Li2HfS2Se [C2/m]; PET-OMAD-S (machine-learned potential) (remark: without LO-TO splitting); ω_max(Γ) 431 1/cm
Mg7CdSi4 [P-43m]; r2SCAN meta-GGA; ΔE_f -0.16 eV atom⁻¹
Li2ZnBr2I2 [P1], +2% uniaxial strain along [010]; MACE-MPA-0 (machine-learned potential); mean atomic volume 33.1 Å3/atom
MgK₂SnS₄ [P-42m], using the MgAg₂SnS₄ cell parameters; HSE06 hybrid DFT; calculated direct gap E_g,dir 2.896 eV
MgHg2Se3 [P-3m1]; HSE06 hybrid DFT; density of states within about 0.2 eV of the Fermi energy 0.277 states/eV per atom
Lu₃O [R-3c]; MACE-MPA-0 (machine-learned potential); bulk elastic modulus 74 GPa
ordered Mg₀.₅Zn₀.₅O [P3m1]; r2SCAN meta-GGA; total-energy difference E − E_Pna21 1.73 meV per atom
Mn₂Ga₃ [P-3m1], (0001)-plane biaxial strain: -1.2%; DFT-LDA; E(ε) − E(0) 4.534 meV per atom; mean in-plane stress (negative in compression) -4.666 GPa